Compound	Case	Method	Remark	Result
reaction Al(CH3)2Cl* → Al(CH3)Cl* + CH3* on Al/Ni-terminated NiAl(110) precovered with 3.0 Me-amd per nm²	1.64 nm² cell, Me-amd: N,N'-dimethylacetamidinate	r²SCAN+rVV10//rev-vdW-DF2	the same calculation in rev-vdW-DF2 missed its lab check on clean surfaces' barriers	transition-state energy relative to the adsorbed reactant 0.42 eV
adsorbed CH₃NCH → adsorbed CH₂NCH + adsorbed H on η2-CuAl(001) with Al/Cu termination, lattice axes labelled so that b < c < a	-	optB88-vdW//rev-vdW-DF2	the same calculation in rev-vdW-DF2 missed its lab check; the barrier may be too low, as DFT didn't follow the whole path	transition-state energy relative to the adsorbed reactant 1.09 eV
dissociation of adsorbed RuO₄ into adsorbed RuO₃ and O on CH₃-precovered Ru(0001) (5.9 CH₃ per nm²)	1.02 nm² cell	optB88-vdW//rev-vdW-DF2	the same calculation in rev-vdW-DF2 missed its lab check on clean surfaces' barriers; an adsorbed state may be short-lived; it may split as it lands	transition-state energy relative to the adsorbed reactant 0.04 eV
SiCl₃OCH(CH₃)₂* → CH₃CH(CH₃)O* + SiCl₃* on the Si/Ti-terminated C54-TiSi₂(131) surface, indexed with a < b < c	-	r²SCAN+rVV10//rev-vdW-DF2	the same calculation in rev-vdW-DF2 missed its lab check; the path may rise further; a lower path, on which other bonds change too, may exist; only an estimate, as no saddle converged; further bonds break past the saddle	transition-state energy relative to the adsorbed reactant 0.95 eV; ETS relative to the gas-phase reactant -0.32 eV
reaction C2* → 2 C* on Al/Co-terminated CoAl(110) precovered with 3.3 I per nm²	0.91 nm² cell	r²SCAN+rVV10//rev-vdW-DF2	the same calculation in rev-vdW-DF2 missed its lab check on clean surfaces' barriers; the barrier may be too high, as the path starts above the reactants' lowest state; the saddle has no imaginary mode on a rigid slab; the surface itself rearranges; the slab's lower magnetic state isn't used	transition-state energy relative to the adsorbed reactant 1.86 eV; reverse activation energy relative to the separately adsorbed products 2.35 eV; ETS(covered) − ETS(clean), both relative to the gas phase 0.49 eV
dissociation of SiClI₂* into SiI₂* and Cl* on the Si-terminated HfSi(210) surface (lattice parameters b < c < a)	-	rev-vdW-DF2	this method missed its lab check; only an estimate, as no saddle converged	transition-state energy relative to the adsorbed reactant 0.19 eV
CH₃N(CH₂)CH₂CH₂N(CH₃)CH₃ loss from surface-bound Co(CH₃N(CH₂)CH₂CH₂N(CH₃)CH₃), with both fragments remaining adsorbed, on Co/Si-terminated CoSi₂(110)	-	optB88-vdW//rev-vdW-DF2	the same calculation in rev-vdW-DF2 missed its lab check; an earlier saddle may be higher	transition-state energy relative to the adsorbed reactant 0.52 eV
Mo(acac)3* ⟶ Mo(acac)2* + acac* over Mo(110) at a precoverage of 4.6 CH₃ nm⁻²	1.75 nm² cell, acac: acetylacetonate	RPBE//rev-vdW-DF2	the reactant is unbound in this method, so this means little	transition-state energy relative to the adsorbed reactant 1.60 eV
reaction HfH(cyclo[CCHCHCHCH])CpCl* → Hf(cyclo[CCHCHCHCH])CpCl* + H* on Hf/N-terminated HfN(100)	-	r²SCAN+rVV10//rev-vdW-DF2	the same calculation in rev-vdW-DF2 missed its lab check	transition-state energy relative to the adsorbed reactant 0.81 eV
(CH₃)₂NNH₂(ads) → CH₃N(CH₂)NH₂(ads) + H(ads) on acetylacetonate-covered Ir(111) (3.1 ligands/nm²)	1.61 nm² cell, acac: acetylacetonate	RPBE//rev-vdW-DF2	the layer has a lower arrangement that the search missed; the layer rearranges into a higher form than its reference, and a lower one may exist; the search may have missed a lower arrangement of the layer; the reactant is unbound in this method, so this means little	transition-state energy relative to the adsorbed reactant 2.35 eV
the reaction Rh(CH2CHCH)* → Rh* + CH2CHCH* on Rh(100)	-	r²SCAN+rVV10//rev-vdW-DF2	the same calculation in rev-vdW-DF2 missed its lab check	transition-state energy relative to the adsorbed reactant 0.27 eV
bond scission in Ni(CH₂CHCH₂)₂* to give Ni(CH₂CHCH₂)* and CH₂CHCH₂* on Si-terminated NiSi₂(111) with a pre-existing Cl adlayer of 7.8 atoms per nm²	1.15 nm² cell	r²SCAN+rVV10//rev-vdW-DF2	the same calculation in rev-vdW-DF2 missed its lab check on clean surfaces' barriers; it may split as it lands; the surface itself rearranges; the layer rearranges into a higher form than its reference, and a lower one may exist	transition-state energy relative to the adsorbed reactant 1.06 eV
the reaction SiH3CH3* → CH3* + SiH3* on Si-terminated tetragonal MoSi2(112) precovered with 16.9 F per nm²	1.24 nm² cell	optB88-vdW//rev-vdW-DF2	the same calculation in rev-vdW-DF2 missed its lab check on clean surfaces' barriers; the surface itself rearranges; the layer has a lower arrangement that the search missed; the layer rearranges into a higher form than its reference, and a lower one may exist; may include a further rebuilding of the surface	transition-state energy relative to the adsorbed reactant 3.43 eV
reaction AlH(CH3)2* → Al(CH3)2* + H* on Al-terminated γ-TiAl(110) precovered with 17.5 F per nm²	1.37 nm² cell	optB88-vdW//rev-vdW-DF2	the same calculation in rev-vdW-DF2 missed its lab check on clean surfaces' barriers; the surface itself rearranges; an adsorbed state may be short-lived; it may split as it lands; the layer has a lower arrangement that the search missed; the barrier may be too high, as the path starts above the reactants' lowest state; the layer rearranges into a higher form than its reference, and a lower one may exist; the search may have missed a lower arrangement of the layer; may include a further rebuilding of the surface	transition-state energy relative to the adsorbed reactant 1.12 eV
dissociation of adsorbed Pt(CH₃)₂(CO)₂ into adsorbed Pt(CH₂)(CH₃)(CO)₂ and H on Pt(111)	-	rev-vdW-DF2	this method missed its lab check	transition-state energy relative to the adsorbed reactant 0.87 eV; ETS relative to the gas-phase reactant -1.87 eV
reaction Al(CH3CH(CH2)CH3)(dmap)* → Al(CH3CH(CH2)CH3)* + dmap* on Al-terminated Ni2Al3(10-11)	dmap: 1-dimethylamino-2-propoxide	rev-vdW-DF2	this method missed its lab check; DFT didn't follow the whole path	transition-state energy relative to the adsorbed reactant 0.86 eV